HSE06 hybrid DFT run on fluorite-type calcium difluoride, Si interstitial migration, q=+4 (remark: 8 of the search's elastic bands or relaxations gave no result, which could hide a lower path; r2SCAN's barrier changed by -0.53 eV from the smaller supercell to the larger, so it may not be converged in the cell's size; Not every hop of the path was converged in the final supercell; The lowest form's or the saddle's largest moves, in the smaller cell and then in HSE06, add up to over 0.8 Å, so HSE06's value is less sure) finished: migration barrier (in all three dimensions) = 1.78 eV
r2SCAN meta-GGA run on wurtzite aluminium nitride, V_{Al}-mediated Sc_{Al} diffusion, q=-3 (remark: this method missed its lab check) finished: migration barrier (within the (0 0 1) plane) = 2.49 eV
HSE06 hybrid DFT run on bulk 2H-tungsten(IV) sulfide, Be interstitial migration, q=+2 finished: migration barrier (within the (0 0 1) plane) = 0.72 eV
r2SCAN meta-GGA run on wurtzite beryllium monoxide, Ru interstitial migration, q=+2 finished: migration barrier (in all three dimensions) = 3.14 eV
HSE06 hybrid DFT run on zinc-blende boron monoarsenide, Zn interstitial migration, q=0 (remark: In r2SCAN a form with the displaced host atom further from the guest, or the host further rearranged, lies up to 0.3 eV below the lowest compact form; this method missed its lab check) finished: migration barrier (in all three dimensions) = 0.73 eV
r2SCAN on a learned potential's paths run on Ba4 Hf1 O12 Ti3 in I4mm, Ba interstitial migration, ion charge: 2, path: the easiest finished: migration barrier = 0.11 eV
RPA+ on r2SCAN's orbitals run on MoS2, Fe migration by the interstitial mechanism, bulk 2H, charge +1, unpaired electrons: 3 (remark: this method missed its lab check) finished: migration barrier (within the (0 0 1) plane) = 0.38 eV
r2SCAN+rVV10 on a learned potential's paths run on Ag1 Hg1 I1 S1 in Pmma, Ag interstitial migration, ion charge: 1, path: the easiest finished: migration barrier = 0.14 eV